Calculated properties

When PbMg(11-20) surface in R-3m (8.9 Å slab) is calculated with DFT-PBE, the workfunction is 3.68 eV.